Calculated properties

- Ti2CN [I41/amd, #141], Ge diffusion by exchange with a vacancy, ordered alloy, substitutional on the Ti site, paired with a Ti vacancy: DFT (r2SCAN) (remark: this method missed its lab check; diffusion in real samples may be far faster) activation energy of diffusion with equilibrium vacancies (against bulk Ti) 9.26 eV
- osmium [P63/mmc, #194], Bi diffusion by exchange with a vacancy, occupying the Os lattice site, associated with a missing Os atom: PBEsol on r2SCAN geometries (remark: the same calculation in r2SCAN missed its lab check on differences between solutes) activation energy of diffusion with equilibrium vacancies 5.77 eV, activation energy of diffusion at a fixed vacancy concentration 2.29 eV
- Al3Ni2 [P-3m1, #164], Be diffusion by exchange with a vacancy, at an Al lattice site with a paired Al vacancy, rich limits bounded by the pure elements or by spontaneously forming vacancies, no competing compounds included: PBEsol on r2SCAN geometries (remark: the same calculation in r2SCAN missed its lab check; an upper bound; diffusion in real samples may be far faster) activation energy of diffusion with equilibrium vacancies (Ni-rich) 3.06 eV, activation energy of diffusion with equilibrium vacancies (Al-rich) 4.09 eV
- tungsten hemicarbide [P-31m, #162], Na diffusion by exchange with a vacancy, at a W lattice site with a paired W vacancy, rich limits bounded by the pure elements or by spontaneously forming vacancies, no competing compounds included: optB86b-vdW on r2SCAN geometries (remark: the same calculation in r2SCAN missed its lab check; diffusion in real samples may be far faster) activation energy of diffusion with equilibrium vacancies (W-rich) 4.81 eV, activation energy of diffusion with equilibrium vacancies (C-rich) 4.73 eV
- ruthenium monosilicide [Pm-3m, #221], Ca diffusion by exchange with a vacancy, at a Ru lattice site with a paired Ru vacancy, rich limits bounded by the pure elements or by spontaneously forming vacancies, no competing compounds included: RPBE on r2SCAN geometries (remark: the same calculation in r2SCAN missed its lab check; may not be converged with the cell's size; an upper bound; diffusion in real samples may be far faster) activation energy of diffusion with equilibrium vacancies (Ru-rich) 3.90 eV, activation energy of diffusion with equilibrium vacancies (Si-rich) 3.43 eV
- RuAl [Pm-3m], Bi migration by the vacancy mechanism, on Al's site, paired with a vacancy of Al, rich limits set by the pure elements or spontaneous vacancies, ignoring other compounds: DFT (r2SCAN) (remark: this method missed its lab check; a structure wasn't relaxed in its final electronic state; an upper bound; the vacancy wasn't relaxed in its final electronic state; diffusion in real samples may be far faster) activation energy of diffusion with equilibrium vacancies (Ru-rich) 5.38 eV, activation energy of diffusion with equilibrium vacancies (Al-rich) 6.80 eV
- ScAl [Pm-3m], Ta migration by the vacancy mechanism, on Sc's site, paired with a vacancy of Sc, rich limits set by the pure elements or spontaneous vacancies, ignoring other compounds: optB86b-vdW on r2SCAN geometries (remark: the same calculation in r2SCAN missed its lab check; diffusion in real samples may be far faster) activation energy of diffusion with equilibrium vacancies (Sc-rich) 2.75 eV, activation energy of diffusion with equilibrium vacancies (Al-rich) 1.79 eV
- AlOs [Pm-3m, #221], Pt diffusion by exchange with a vacancy, at an Os lattice site with a paired Os vacancy, rich limits bounded by the pure elements or by spontaneously forming vacancies, no competing compounds included: PBEsol on r2SCAN geometries (remark: the same calculation in r2SCAN missed its lab check; an upper bound; diffusion in real samples may be far faster) activation energy of diffusion with equilibrium vacancies (Os-rich) 4.38 eV, activation energy of diffusion with equilibrium vacancies (Al-rich) 3.68 eV
- vanadium aluminium carbide [P63/mmc, #194], Mo diffusion by exchange with a vacancy, occupying the Al lattice site, associated with a missing Al atom: DFT (r2SCAN) (remark: this method missed its lab check; diffusion in real samples may be far faster) activation energy of diffusion with equilibrium vacancies (against bulk Al) 4.34 eV
- Ti2AlC [P63/mmc], Re migration by the vacancy mechanism, on Al's site, paired with a vacancy of Al: optB86b-vdW on r2SCAN geometries (remark: the same calculation in r2SCAN missed its lab check; diffusion in real samples may be far faster) activation energy of diffusion with equilibrium vacancies (against bulk Al) 3.53 eV
- titanium monosilicide [Pnma, #62], Nb diffusion by exchange with a vacancy, substituting for Ti, with an Ti vacancy partner, cell setting b < c < a, rich conditions bounded by the elemental phases or by spontaneous vacancy formation, other compounds neglected: RPBE on r2SCAN geometries (remark: the same calculation in r2SCAN missed its lab check; diffusion in real samples may be far faster) activation energy of diffusion with equilibrium vacancies (Ti-rich) 6.66 eV, activation energy of diffusion with equilibrium vacancies (Si-rich) 5.18 eV
- vanadium(III) nitride [P-6m2, #187], Hf diffusion by exchange with a vacancy, at a V lattice site with a paired V vacancy, rich limits bounded by the pure elements or by spontaneously forming vacancies, no competing compounds included: RPBE on r2SCAN geometries (remark: the same calculation in r2SCAN missed its lab check; a structure wasn't relaxed in its final electronic state; diffusion in real samples may be far faster) activation energy of diffusion with equilibrium vacancies (V-rich) 5.89 eV, activation energy of diffusion with equilibrium vacancies (N-rich) 3.94 eV
- trinickel silicide [Pm-3m, #221], Zr diffusion by exchange with a vacancy, at a Ni lattice site with a paired Ni vacancy, rich limits bounded by the pure elements or by spontaneously forming vacancies, no competing compounds included: DFT (r2SCAN) (remark: this method missed its lab check; diffusion in real samples may be far faster) activation energy of diffusion with equilibrium vacancies (Ni-rich) 2.23 eV, activation energy of diffusion with equilibrium vacancies (Si-rich) 1.65 eV
- wolfram [Pm-3n, #223], Mo diffusion by exchange with a vacancy, occupying the W lattice site, associated with a missing W atom: RPBE on r2SCAN geometries (remark: the same calculation in r2SCAN missed its lab check on differences between solutes) activation energy of diffusion with equilibrium vacancies 6.19 eV, activation energy of diffusion at a fixed vacancy concentration 2.72 eV
- niobium(III) nitride [P-6m2, #187], Na diffusion by exchange with a vacancy, at a Nb lattice site with a paired Nb vacancy, rich limits bounded by the pure elements or by spontaneously forming vacancies, no competing compounds included: DFT (r2SCAN) (remark: this method missed its lab check; a structure wasn't relaxed in its final electronic state; diffusion in real samples may be far faster) activation energy of diffusion with equilibrium vacancies (Nb-rich) 5.74 eV, activation energy of diffusion with equilibrium vacancies (N-rich) 3.08 eV
- molybdenum monophosphide [P-6m2, #187], Ni diffusion by exchange with a vacancy, at a Mo lattice site with a paired Mo vacancy, rich limits bounded by the pure elements or by spontaneously forming vacancies, no competing compounds included: PBEsol on r2SCAN geometries (remark: the same calculation in r2SCAN missed its lab check; diffusion in real samples may be far faster) activation energy of diffusion with equilibrium vacancies (Mo-rich) 6.14 eV, activation energy of diffusion with equilibrium vacancies (P-rich) 4.61 eV
- rhodium monosilicide [Pnma, #62], Ir diffusion by exchange with a vacancy, from Ir_Si plus V_Si, ground-state pair has Ir moved to the Rh sublattice, lattice parameters b < a < c, rich-limit chemical potentials from the elements or vanishing vacancy formation energy, competing compounds neglected: optB86b-vdW on r2SCAN geometries (remark: the same calculation in r2SCAN missed its lab check; may not be converged with the cell's size; diffusion in real samples may be far faster) activation energy of diffusion with equilibrium vacancies (Rh-rich) 1.70 eV, activation energy of diffusion with equilibrium vacancies (Si-rich) 3.27 eV
- WC [P-6m2], In migration by the vacancy mechanism, on W's site, paired with a vacancy of W, rich limits set by the pure elements or spontaneous vacancies, ignoring other compounds: RPBE on r2SCAN geometries (remark: the same calculation in r2SCAN missed its lab check; diffusion in real samples may be far faster) activation energy of diffusion with equilibrium vacancies (W-rich) 9.22 eV, activation energy of diffusion with equilibrium vacancies (C-rich) 8.82 eV
- V2N [P-31m], Cd migration by the vacancy mechanism, on V's site, paired with a vacancy of V, rich limits set by the pure elements or spontaneous vacancies, ignoring other compounds: optB86b-vdW on r2SCAN geometries (remark: the same calculation in r2SCAN missed its lab check; diffusion in real samples may be far faster) activation energy of diffusion with equilibrium vacancies (V-rich) 5.13 eV, activation energy of diffusion with equilibrium vacancies (N-rich) 3.48 eV
- trimolybdenum silicide [Pm-3n, #223], Nb diffusion by exchange with a vacancy, at a Mo lattice site with a paired Mo vacancy, rich limits bounded by the pure elements or by spontaneously forming vacancies, no competing compounds included: optB86b-vdW on r2SCAN geometries (remark: the same calculation in r2SCAN missed its lab check; diffusion in real samples may be far faster) activation energy of diffusion with equilibrium vacancies (Mo-rich) 5.23 eV, activation energy of diffusion with equilibrium vacancies (Si-rich) 4.82 eV
- niobium trialuminide [I4/mmm, #139], Al vacancy (Vac(Al)) diffusion, self-diffusion, X-rich limits taken at the pure elements or where vacancies form spontaneously, without other compounds of the system: DFT (r2SCAN) (remark: this method missed its lab check; diffusion in real samples may be far faster) activation energy of diffusion with equilibrium vacancies (Nb-rich) 2.82 eV, activation energy of diffusion with equilibrium vacancies (Al-rich) 3.47 eV
- TiB2 [P6/mmm], Fe migration by the vacancy mechanism, on Ti's site, paired with a vacancy of Ti, rich limits set by the pure elements or spontaneous vacancies, ignoring other compounds: RPBE on r2SCAN geometries (remark: the same calculation in r2SCAN missed its lab check; may not be converged with the cell's size; diffusion in real samples may be far faster) activation energy of diffusion with equilibrium vacancies (Ti-rich) 9.81 eV, activation energy of diffusion with equilibrium vacancies (B-rich) 6.70 eV
- TaN [P-62m], Ru migration by the vacancy mechanism, on Ta's site, paired with a vacancy of Ta, rich limits set by the pure elements or spontaneous vacancies, ignoring other compounds: DFT (r2SCAN) (remark: this method missed its lab check; may not be converged with the cell's size; diffusion in real samples may be far faster) activation energy of diffusion with equilibrium vacancies (Ta-rich) 6.31 eV, activation energy of diffusion with equilibrium vacancies (N-rich) 3.61 eV
- RhAl [Pm-3m], Fe migration by the vacancy mechanism, on Rh's site, paired with a vacancy of Rh, rich limits set by the pure elements or spontaneous vacancies, ignoring other compounds: PBEsol on r2SCAN geometries (remark: the same calculation in r2SCAN missed its lab check; an upper bound; diffusion in real samples may be far faster) activation energy of diffusion with equilibrium vacancies (Rh-rich) 5.92 eV, activation energy of diffusion with equilibrium vacancies (Al-rich) 3.99 eV
- pentatitanium trisilicide [P63/mcm, #193], Ir diffusion by exchange with a vacancy, at a Ti lattice site with a paired Ti vacancy, rich limits bounded by the pure elements or by spontaneously forming vacancies, no competing compounds included: RPBE on r2SCAN geometries (remark: the same calculation in r2SCAN missed its lab check; diffusion in real samples may be far faster) activation energy of diffusion with equilibrium vacancies (Ti-rich) 5.14 eV, activation energy of diffusion with equilibrium vacancies (Si-rich) 3.94 eV
- titanium disilicide [Fddd, #70], Os diffusion by exchange with a vacancy, Ti-substitutional, in a pair with V_Ti, axes chosen so that c > b > a, rich limits at Δμi = 0 or zero vacancy formation energy, whichever is reached first, without other compounds: RPBE on r2SCAN geometries (remark: the same calculation in r2SCAN missed its lab check; diffusion in real samples may be far faster) activation energy of diffusion with equilibrium vacancies (Ti-rich) 7.59 eV, activation energy of diffusion with equilibrium vacancies (Si-rich) 6.04 eV
- tantalum heminitride [P-31m, #162], Bi diffusion by exchange with a vacancy, at a Ta lattice site with a paired Ta vacancy, rich limits bounded by the pure elements or by spontaneously forming vacancies, no competing compounds included: DFT (r2SCAN) (remark: this method missed its lab check; diffusion in real samples may be far faster) activation energy of diffusion with equilibrium vacancies (Ta-rich) 5.32 eV, activation energy of diffusion with equilibrium vacancies (N-rich) 3.78 eV
- AlTiN2 [I41/amd, #141], Bi diffusion by exchange with a vacancy, ordered alloy, substitutional on the N site, paired with a N vacancy: RPBE on r2SCAN geometries (remark: the same calculation in r2SCAN missed its lab check; diffusion in real samples may be far faster) activation energy of diffusion with equilibrium vacancies (against N2) 5.20 eV
- hafnium diboride [P6/mmm, #191], Cr diffusion by exchange with a vacancy, at a Hf lattice site with a paired Hf vacancy, rich limits bounded by the pure elements or by spontaneously forming vacancies, no competing compounds included: optB86b-vdW on r2SCAN geometries (remark: the same calculation in r2SCAN missed its lab check; may not be converged with the cell's size; diffusion in real samples may be far faster) activation energy of diffusion with equilibrium vacancies (Hf-rich) 10.00 eV, activation energy of diffusion with equilibrium vacancies (B-rich) 6.87 eV
- zirconium disilicide [Cmcm, #63], Bi diffusion by exchange with a vacancy, substitutional on the Si site, bound to V_Si, lattice parameters c < a < b, chemical-potential bounds set by elemental phases or spontaneous vacancies, no competing compounds: DFT (r2SCAN) (remark: this method missed its lab check; diffusion in real samples may be far faster) activation energy of diffusion with equilibrium vacancies (Zr-rich) 0.68 eV, activation energy of diffusion with equilibrium vacancies (Si-rich) 1.47 eV
- niobium disilicide [P6222, #180], Ag diffusion by exchange with a vacancy, at a Nb lattice site with a paired Nb vacancy, rich limits bounded by the pure elements or by spontaneously forming vacancies, no competing compounds included: optB86b-vdW on r2SCAN geometries (remark: the same calculation in r2SCAN missed its lab check; an upper bound; diffusion in real samples may be far faster) activation energy of diffusion with equilibrium vacancies (Nb-rich) 8.10 eV, activation energy of diffusion with equilibrium vacancies (Si-rich) 6.51 eV
- zirconium(III) nitride [Fm-3m, #225], Be diffusion by exchange with a vacancy, at a Zr lattice site with a paired Zr vacancy, rich limits bounded by the pure elements or by spontaneously forming vacancies, no competing compounds included: RPBE on r2SCAN geometries (remark: the same calculation in r2SCAN missed its lab check; diffusion in real samples may be far faster) activation energy of diffusion with equilibrium vacancies (Zr-rich) 4.58 eV, activation energy of diffusion with equilibrium vacancies (N-rich) 2.61 eV